crystal; system; method; remark; quadrupole coupling eQVzz/h of ⁶⁷Zn [MHz]
wurtzite zinc monoxide; sulfur–sulfur defect pair (S_{O}–S_{O}), charge +1, spin 1/2, about Cs symmetry, nucleus: Zn with 2 O at 1.89 Å and 2 S at 2.27 Å, 2.27 Å from the atom with the most spin; PBEsol on HSE06 geometries; "this charge is never the stable one; the sign means little, as η is near 1"; -30.4